tetragonal perovskite BaTiO3, Sc-on-Ti substitution (ScTi) by HSE06 (remark: the perfect host is probably unstable at 0 K; this charge state isn't settled) -> Sc–O nearest-neighbour bond length for charge +1 2.01 Å, off-center displacement of Sc (charge state +1) 0.07 Å, Sc–O nearest-neighbour bond length for charge -1 2.05 Å, off-center displacement of Sc (charge state -1) 0.06 Å